Calculated properties

crystal	space group	case	functional	remark	result
Sc$_{7}$CBr$_{12}$	R3, no. 146	-	r²SCAN+SOC	doubtful: a missing or small moment may come from starting with too little spin, or none	density of states within about 0.4 eV of the Fermi energy 0.388 states/eV per atom
MgFeC$_{2}$O$_{6}$	R$\bar{3}$, no. 148	substitutional Cr on the Fe site (CrFe), 1 out of 4	DFT-PBEsol	-	density of states within about 0.4 eV of the Fermi energy 0.335 states/eV per atom; spin polarization around the Fermi energy -58.57 %; total magnetization of the cell 15.18 Bohr magnetons; maximum local spin moment 3.398 Bohr magnetons
LaNi$_{6}$Si$_{4}$	P$\bar{6}$m2, no. 187	-	DFT (LDA)	-	density of states within about 0.4 eV of the Fermi energy 0.577 states/eV per atom
Hf6NbC7	R-3m	neutral Hf vacancy (site 3 of 3), 42-atom cell	DFT-PBEsol	-	density of states within about 0.4 eV of the Fermi energy 0.326 states/eV per atom
Pd$_{3}$Au$_{3}$Ag	P6$_{3}$/m, no. 176	neutral antisite Au on the Pd sublattice (AuPd), 28-atom simulation cell	DFT-r2SCAN	doubtful: the average over energy may be far from the value at the Fermi level itself, and can even change the other way	density of states within about 0.4 eV of the Fermi energy 0.501 states/eV per atom
Hf$_{4}$NiAl	P4/mcc, no. 124	-	DFT-r2SCAN	-	density of states within about 0.4 eV of the Fermi energy 1.115 states/eV per atom
Mg$_{3}$La$_{4}$Ag	P4/mmm, no. 123	-	DFT-r2SCAN	-	density of states within about 0.4 eV of the Fermi energy 0.987 states/eV per atom
Ti4Ir3	P-1	-	DFT-HSE06	-	density of states within about 0.4 eV of the Fermi energy 0.454 states/eV per atom